Computed values

Crystal	Space group	Method	Theoretical widest gap near the Fermi level [eV]	Theoretical gap between filled and empty levels [eV]
YScInN3	I4mm	r²SCAN+rVV10	1.031	1.031